Simulation summary

PBEsol predicts that 2-atom Au cluster on the clean buckled-dimer Si(100)-p(2×2) surface (most stable configuration found, no reaction with the surface) (remark: the same calculation in r2SCAN+rVV10 missed its lab check; may include a change of the surface itself; a much lower form may have been missed) has a per-atom dissociation energy of the supported cluster into isolated adatoms of 0.06 eV, an energy cost of splitting off one atom as an isolated adatom of 0.12 eV, a formation energy per metal atom (reference: bulk metal) of 0.08 eV and a mean adsorption energy per atom relative to free atoms (positive = exothermic) of 3.65 eV.
binary-encounter-Bethe (BEB) theory on Hartree-Fock orbitals with an ωB97M-V threshold predicts that gaseous GeH(NH2)2 (name: diamidohydridogermanium) (remark: not checked against measurements) has a total electron impact ionisation cross-section at 50 eV of 8.61 Å², a total electron impact ionisation cross-section at 70 eV of 8.98 Å², a total electron impact ionisation cross-section at 100 eV of 8.64 Å², a total electron impact ionisation cross-section at 200 eV of 6.75 Å², a total electron impact ionisation cross-section at 500 eV of 3.91 Å² and a total electron impact ionisation cross-section at 1000 eV of 2.36 Å².